DFT results

Ti3VRh2Pt2 [Fmmm] by MACE-MPA-0 (machine-learned potential) (remark: not the ground state) => bulk elastic modulus 193 GPa